r2SCAN+rVV10 run on inverse perovskite Ba₃SiO finished: density = 4.99 g/cm^3, energy above the lowest-energy combination of other phases = -32 meV per atom, cohesive energy of the solid = 4.32 eV/atom
r2SCAN+rVV10 run on MgCr2ZrTe5 in Cm finished: density = 6.06 g/cm^3, energy above the lowest-energy combination of other phases = 30 meV per atom, cohesive energy of the solid = 3.82 eV/atom, density of states at the Fermi level = 0.32 per eV per atom
r2SCAN meta-GGA run on tetragonal Co₃Ga₄ in P4/mmm finished: density = 8.34 g/cm^3, energy above the lowest-energy combination of other phases = -5 meV per atom, cohesive energy of the solid = 3.85 eV/atom, density of states at the Fermi level = 0.31 per eV per atom
r2SCAN meta-GGA run on monoclinic Mg₃ZrO₅ in Pc finished: density = 4.29 g/cm^3, energy above the lowest-energy combination of other phases = 38 meV per atom, cohesive energy of the solid = 5.97 eV/atom